Computed values

1. SnGe4Si (P3m1): PBE density of states within about 0.4 eV of the Fermi level 0.066 states/eV per atom
2. NbTiS4 (P-6m2): PBE+D3(BJ) density of states within about 0.4 eV of the Fermi level 0.548 states/eV per atom
3. Si3C (P3m1), neutral V_Si (site 8 of 9), 36-site supercell: PBEsol density of states within about 0.4 eV of the Fermi level 0.179 states/eV per atom
4. pyrite-type gold diantimonide, Bi_Sb, dopant: Bi, 12.5%: LDA density of states within about 0.4 eV of the Fermi level 0.433 states/eV per atom